Computed values

| Compound | Case | Method | Remark | Δz between the facing atomic planes of layers 1 and 2 (bottom layer = 1) [Å] | Δz between the facing atomic planes of layers 2 and 3 (bottom layer = 1) [Å] | Δz between the facing atomic planes of layers 3 and 4 (bottom layer = 1) [Å] | Δz between the facing atomic planes of layers 4 and 5 (bottom layer = 1) [Å] |
|---|---|---|---|---|---|---|---|
| 5-layer stack of BN in Ab Ba Ac Ca Ac stacking | site letters run upward through the stack, cations lowercase and anions uppercase | rev-vdW-DF2 | not checked against measurements | 3.284 | 3.260 | 3.275 | 3.284 |